## Sc5RuNi2 in I4/mcm, neutral N interstitial (N_i), supercell of 32 atoms
r2SCAN results
DOS near E_F (about ±0.4 eV): 0.788 states/eV per atom

## L21 MnCo2Sn, Ge atom occupying a Co lattice site (Ge_Co), 12.5% Ge-doped
r2SCAN results
DOS near E_F (about ±0.4 eV): 0.349 states/eV per atom
spin polarization near the Fermi level: 6.65 %
net magnetic moment of the simulation cell (spin only): 22.69 Bohr magnetons
maximum spin magnetic moment on a single atom: 3.658 Bohr magnetons

## Y3MoC3 in Cmcm, neutral Mo vacancy (V_Mo), supercell of 28 atoms
OFR2 results
DOS near E_F (about ±0.4 eV): 0.382 states/eV per atom

## Ca2Zn3In in Cm
HSE06 results
DOS near E_F (about ±0.4 eV): 0.389 states/eV per atom

## Hf3TaSe8 in P-3m1, neutral Hf vacancy (V_Hf) (site 2 of 2), supercell of 36 atoms
r2SCAN+D3(BJ) results
DOS near E_F (about ±0.4 eV): 0.422 states/eV per atom

## TiTa3Mn8 in P3m1, neutral Mn vacancy (site 1 of 4), 36-atom cell
r2SCAN results
remark: doubtful: the cells may be in different spin or electronic states, so their differences needn't come from the stated change
DOS near E_F (about ±0.4 eV): 0.862 states/eV per atom
spin polarization near the Fermi level: -1.68 %
net magnetic moment of the simulation cell (spin only): 26.35 Bohr magnetons
maximum spin magnetic moment on a single atom: 2.882 Bohr magnetons

## Ti3Co in Cmcm, neutral O interstitial (O_i), supercell of 24 atoms
AM05+U results
DOS near E_F (about ±0.4 eV): 1.139 states/eV per atom

## Lu3Ru2Ge3 in Cmcm
r2SCAN+SOC results
DOS near E_F (about ±0.4 eV): 0.403 states/eV per atom

## La3RhIn3Si2 in P31m, neutral In-on-La antisite (In_La), supercell of 27 atoms
PBEsol results
remark: doubtful: the average over energy may be far from the value at the Fermi level itself, and can even change the other way
DOS near E_F (about ±0.4 eV): 0.456 states/eV per atom

## Au2Ag7InSn2 in Amm2
vdW-DF results
DOS near E_F (about ±0.4 eV): 0.295 states/eV per atom

## Ti2VMo5 in I4/mmm, Ta atom occupying a vanadium lattice site (Ta_V), on 1 of 4 sublattice sites
r2SCAN results
DOS near E_F (about ±0.4 eV): 1.010 states/eV per atom

## Ca2Pt7CuP3 in I-4m2, neutral Cu interstitial, 26-atom cell
OFR2 results
DOS near E_F (about ±0.4 eV): 0.418 states/eV per atom

## HfTaPd6 in P6_3/mmc, neutral Pd-on-Hf antisite (Pd_Hf), supercell of 32 atoms
PBEsol results
DOS near E_F (about ±0.4 eV): 0.393 states/eV per atom

## Ba2ScPd4Sn3 in P-4m2, neutral Pd vacancy (V_Pd) (site 3 of 3), supercell of 30 atoms
r2SCAN results
DOS near E_F (about ±0.4 eV): 0.615 states/eV per atom

## L21 ScCu2Al, W atom occupying a Sc lattice site (W_Sc), on 1 of 8 sublattice sites
PBEsol results
DOS near E_F (about ±0.4 eV): 0.329 states/eV per atom

## V6CrGe in Pm-3, neutral vanadium vacancy (Vac_V), supercell of 32 atoms
r2SCAN+rVV10 results
DOS near E_F (about ±0.4 eV): 0.966 states/eV per atom

## YNiGa in Pnma
rev-vdW-DF2 results
DOS near E_F (about ±0.4 eV): 0.704 states/eV per atom

## IrPt in P4/nmm, Cu atom occupying an Ir lattice site (Cu_Ir), on 1 of 16 sublattice sites
r2SCAN results
remark: doubtful: the average over energy may be far from the value at the Fermi level itself, and can even change the other way
DOS near E_F (about ±0.4 eV): 1.055 states/eV per atom

## SnPt3SSe7 in P3m1, neutral O interstitial (O_i), supercell of 48 atoms
r2SCAN+D3(BJ) results
DOS near E_F (about ±0.4 eV): 0.114 states/eV per atom

## Mg3Au12In in P4/mmm, neutral Au-on-Mg antisite (Au_Mg) (site 1 of 2), supercell of 32 atoms
PBEsol results
DOS near E_F (about ±0.4 eV): 0.318 states/eV per atom

## ordered W0.125Mo0.875 in P4/mmm, neutral Mo-on-W antisite (Mo_W), supercell of 32 atoms
HSE06 results
DOS near E_F (about ±0.4 eV): 0.457 states/eV per atom

## ZrAuAl2 in P4/mmm, Hg atom occupying an Al lattice site (Hg_Al), on 1 of 16 sublattice sites
r2SCAN results
DOS near E_F (about ±0.4 eV): 0.389 states/eV per atom

## Au8Al in C2/m, neutral C interstitial (C_i), supercell of 27 atoms
v2-sregTM results
DOS near E_F (about ±0.4 eV): 0.305 states/eV per atom

## Fe4PtPd3 in Cmmm, neutral Pt vacancy (V_Pt), supercell of 32 atoms
PBEsol results
DOS near E_F (about ±0.4 eV): 0.796 states/eV per atom
spin polarization near the Fermi level: -55.15 %
net magnetic moment of the simulation cell (spin only): 51.68 Bohr magnetons
maximum spin magnetic moment on a single atom: 2.970 Bohr magnetons